Computed values

Task: estimate the HSE06 result for In2Ga4P3As3 (space group P-4m2).
Answer: calculated widest gap near the Fermi level 1.458 eV and calculated gap between filled and empty levels 1.458 eV

Q: What does HSE06 give for a P-for-Se substitution (PSe) (site 3 of 4) in Cd₅HgSe₆ (space group R3) (1 in 12)?
A: The calculated widest gap near the Fermi level is 1.071 eV and the calculated gap between filled and empty levels is 0.000 eV.

Experimentally, undoped CdGeP2 (I-42d) has a band gap of 1.8 eV (0 K).
Q: What does LDA give for a Be-for-Cd substitution (BeCd) in chalcopyrite cadmium germanium phosphide (space group I4̄2d) (1 in 8)?
A: The calculated widest gap near the Fermi level is 0.770 eV and the calculated gap between filled and empty levels is 0.770 eV.

Q: What does HSE06 give for Sn3GeSi6 (space group Cm)?
A: The calculated widest gap near the Fermi level is 0.407 eV and the calculated gap between filled and empty levels is 0.407 eV.